bilayer of SnSSe (S-Sn-Se from the bottom) on SnSSe (Se-Sn-S from the bottom) sliding from AcB CaB to AcB AbC stacking, site letters run upward through the stack, cations lowercase and anions uppercase by LDA (remark: not checked against measurements) => 2D stiffness coefficient C11 of a single layer 72.2 N/m, 2D stiffness coefficient C12 of a single layer 17.8 N/m
AP-stacked bilayer CdBr2 along the sliding path from AbC AcB to AbC BaC, site letters run upward through the stack, cations lowercase and anions uppercase by LDA (remark: not checked against measurements) => 2D stiffness coefficient C11 of a single layer 32.0 N/m, 2D stiffness coefficient C12 of a single layer 10.0 N/m
bilayer of CdI2-prototype PbBr2 with antiparallel layers sliding from the AbC AcB to the AbC BaC stacking, site letters run upward through the stack, cations lowercase and anions uppercase by LDA (remark: not checked against measurements) => 2D stiffness coefficient C11 of a single layer 15.6 N/m, 2D stiffness coefficient C12 of a single layer 4.2 N/m
bilayer of CdI2-prototype CaCl2 with antiparallel layers sliding from the AbC AcB to the AbC BaC stacking, site letters run upward through the stack, cations lowercase and anions uppercase by r²SCAN+rVV10 (remark: not checked against measurements) => 2D stiffness coefficient C11 of a single layer 27.6 N/m, 2D stiffness coefficient C12 of a single layer 5.2 N/m
AP-stacked bilayer CdI2 along the sliding path from AbC AcB to AbC BaC, site letters run upward through the stack, cations lowercase and anions uppercase by LDA (remark: not checked against measurements) => 2D stiffness coefficient C11 of a single layer 31.0 N/m, 2D stiffness coefficient C12 of a single layer 9.7 N/m